Calculated properties

Formula  Space group  System  Theory  Remark  Result
GeSc4STe6  P-3m1  -  rev-vdW-DF2  -  volume per atom 28 Å^3/atom
Ba2CoHgO4 (barium cobalt mercury oxide)  P2/m  -  DFT-r2SCAN  -  volume per atom 23 Å^3/atom
intermetallic Au6Sn5  C2/c  +1.5% equibiaxial strain in (001)  DFT-HSE06  -  DOS near E_F (about ±0.4 eV) 0.337 states/eV per atom; strain energy per atom 0.607 meV/atom; mean in-plane normal stress in the tension-positive convention 0.263 GPa
In3GaTeSe3  Pm  Pm order with 33% unlike pairs  rev-vdW-DF2  -  ΔE relative to the Pm ordered structure (39% unlike pairs) -1.899 meV/atom
Si2H8NO2P  P21/c  -  r2SCAN+D3(BJ)  doubtful: it relaxed to a cell whose proportions differ from the given one's by over 8%  electron effective mass m* 1.43 m_0
ordered NbAl0.5Ga0.5  F222  -  DFT (LDA)  doubtful: it includes the strain energy of another functional's geometry  total energy with respect to the P2/c-ordered phase -11.20 meV/atom
intermetallic Mn3CoPtNi  P4mm  -  DFT-PBEsol  -  spin polarisation of the electronic states near the Fermi level 19.22 %; maximum site-projected spin moment 3.498 μ_B
double perovskite NbLaCa2O6  -  uniaxially strained by -0.5% along [001]  DFT-PBEsol  -  electron effective mass m* 1.11 m_0